4H-silicon carbide, Mg–As complex (MgSi–AsSi), 4H polytype, charge -1, C1 symmetry, atom: the defect's Mg, with 4 C as neighbours by r²SCAN (remark: the structure may be metastable in r2SCAN) → single-atom spring constant k_max along the stiffest direction with all other atoms clamped 15.6 eV/Å², self-force constant along the middle principal axis with the rest of the lattice frozen 14.6 eV/Å², on-site IFC (softest axis, other atoms fixed) 13.5 eV/Å²